Computed values

crystal	space group	functional	formation energy per atom [eV/atom]
Pb8Zn3F22	P21/c, #14	r2SCAN meta-GGA	-2.57